Simulation summary

optB88-vdW//r2SCAN+rVV10 gives the reaction WF5* + H2 → WHF4* + HF on methylated amorphous SiO2 (a model of SiOCH), with 2.8 Si-CH3 and 1.4 OH per nm², carrying the product of O-H* + WF6 → O-WF5* + HF (1.45 nm² cell) (remark: not checked against measurements; one patch of a glass that a learned potential made; the slab may have a lower form) an activation barrier (from the adsorbed state) of 1.87 eV, a transition-state energy (relative to the separated reactants) of 1.73 eV, a reaction energy (from the separated reactants to the adsorbed products) of 1.36 eV, a reaction energy (from the separated reactants to the separated products) of 1.67 eV and a desorption energy of the gaseous product of 0.31 eV.

rev-vdW-DF2//r2SCAN+rVV10 gives the reaction Si-H* + SiHCl3 → Si-SiCl3* + H2 on Si(110) at 1 ML H coverage (one H on every top-layer Si) (1.25 nm² supercell) (remark: r2SCAN+rVV10 missed its lab check on barriers) an activation barrier (from the adsorbed state) of 2.45 eV and a transition-state energy (relative to the separated reactants) of 2.15 eV.